DFT results

1. SnV2S5Te (P3m1), +1% biaxial strain in the (0001) plane: rev-vdW-DF2 DOS within ~0.2 eV of EF 0.533 states/eV per atom, spin polarization around the Fermi energy -48.84 %, largest on-site spin moment 0.712 μB, E_strain 2.061 meV atom⁻¹, ⟨σ∥⟩ (tension positive) 1.640 GPa
2. ZnMg3N2O (P4/mmm, tetragonal): CHGNet 0.3.0 (machine-learned potential) second-order elastic constant C44 18.94 GPa, ν_VRH 0.343, polycrystalline longitudinal sound velocity 6.078 km/s, polycrystalline shear wave velocity 2.969 km/s, elastic-constant Debye temperature TD 442.8 K